Li₃S₈Ta₄ (space group P-3m1, trigonal) by DFT-r2SCAN => volumetric mass density 6.67 g/cc, formation energy ΔE_cp relative to the most competing phases 24 meV per atom, E_coh per atom 5.42 eV atom⁻¹, electronic density of states at the Fermi level N(E_F) 0.17 per eV per atom
FeGaLi₂O₄ (space group I-42m, tetragonal) by DFT-r2SCAN => volumetric mass density 3.93 g/cc, E_coh per atom 4.77 eV atom⁻¹
NiZnGe (space group F-43m) by DFT-r2SCAN => volumetric mass density 7.47 g/cc, formation energy ΔE_cp relative to the most competing phases 48 meV per atom, E_coh per atom 3.50 eV atom⁻¹, electronic density of states at the Fermi level N(E_F) 0.42 per eV per atom
FeNa₄O₃ (space group Pmmn, orthorhombic) by DFT-r2SCAN => volumetric mass density 2.46 g/cc, E_coh per atom 3.59 eV atom⁻¹; vs experiment: FeNa4O3 (Cc): density 2.75 g/cm³ (single crystal)
CdO₄Rb₆ (space group P6₃mc, hexagonal) by DFT-r2SCAN => volumetric mass density 4.63 g/cc, E_coh per atom 2.72 eV atom⁻¹
Ba2PtI2 (space group P-3m1), no spin by r²SCAN+rVV10 => volumetric mass density 5.71 g/cc, E_coh per atom 4.12 eV atom⁻¹
Ni₃PtRh₅ (space group Cmmm, orthorhombic) by DFT-r2SCAN => volumetric mass density 12.60 g/cc, formation energy ΔE_cp relative to the most competing phases 39 meV per atom, E_coh per atom 5.21 eV atom⁻¹, electronic density of states at the Fermi level N(E_F) 1.24 per eV per atom
K₂OS₂Ti (space group Cc, monoclinic) by DFT-PBE => volumetric mass density 2.44 g/cc, formation energy ΔE_cp relative to the most competing phases 50 meV per atom, E_coh per atom 4.46 eV atom⁻¹
LaYSc2O6 (space group P21/m) by DFT-PBE => volumetric mass density 5.27 g/cc, E_coh per atom 7.05 eV atom⁻¹
Bi₂IPt (space group Pmma, orthorhombic) by DFT-r2SCAN => volumetric mass density 10.13 g/cc, formation energy ΔE_cp relative to the most competing phases 234 meV per atom, E_coh per atom 3.00 eV atom⁻¹, electronic density of states at the Fermi level N(E_F) 0.60 per eV per atom
Sr4Co3IrO12 (space group P1) by r²SCAN+U => volumetric mass density 6.30 g/cc, formation energy ΔE_cp relative to the most competing phases 32 meV per atom
Cu₃S₃Sc (space group P-31m, trigonal) by DFT-r2SCAN => volumetric mass density 4.86 g/cc, formation energy ΔE_cp relative to the most competing phases 14 meV per atom, E_coh per atom 4.45 eV atom⁻¹
Ga₂LaRu₃ (space group P6/mmm, hexagonal), spin-restricted by DFT-r2SCAN => volumetric mass density 9.19 g/cc, E_coh per atom 5.09 eV atom⁻¹, electronic density of states at the Fermi level N(E_F) 1.28 per eV per atom
ArFeF4 (space group P21/c) by r²SCAN+U => volumetric mass density 2.68 g/cc
GaNiTa (space group Cmcm, orthorhombic), spin-restricted by r²SCAN+rVV10 => volumetric mass density 12.58 g/cc, E_coh per atom 5.83 eV atom⁻¹, electronic density of states at the Fermi level N(E_F) 0.74 per eV per atom
F₄TiTl (space group C2/c, monoclinic) by r²SCAN+rVV10 => volumetric mass density 6.09 g/cc, formation energy ΔE_cp relative to the most competing phases -6 meV per atom, E_coh per atom 4.95 eV atom⁻¹